{"compound": "V2AlC MAX phase", "system": "+2.25% biaxial strain in the (10-10) plane", "method": "PBEsol", "cell volume per atom [Å³ per atom]": 12}